With r2SCAN+rVV10, we obtain for Cd10 Mg4 Si1 Te16 (I-42m) a shear modulus of 13 GPa and a Young's modulus of 34 GPa.

As measured, P2 W1 (C2/m) has a density of 9.3 g/cm³ (α). Calculations on P2 W1 (C2/m) with r2SCANh yield a density of 9.35 g/cm³ and an energy above competing phases of 24 meV/atom.

Calculations on Sr2ZrSnSi2O10 (P21/c) with hybrid DFT (HSE06) yield a net magnetic moment of 0.00 μB per atom.

With DFT (r2SCAN), we obtain for N4 Nd3 Ta1 (C2/c) a formation energy of -1.49 eV per atom.